Simulation summary

compound; space group; theory; result
MgMnF₄; Cmmm, #65; r2SCAN+SOC; "magnetocrystalline anisotropy constant 0.19 MJ/m³; MCA energy 0.085 meV per magnetic atom; μ₀H_K 0.58 T; magnetic hardness parameter 0.60; theoretical limit of the magnetic energy product (BH)_max 130 kJ/m³; spin magnetization 0.81 T"
NaBH4; P42/nmc; r2SCAN meta-GGA; "average Bader charge of Na 0.90 e; average Bader charge of B 1.79 e; average Bader charge of H -0.67 e"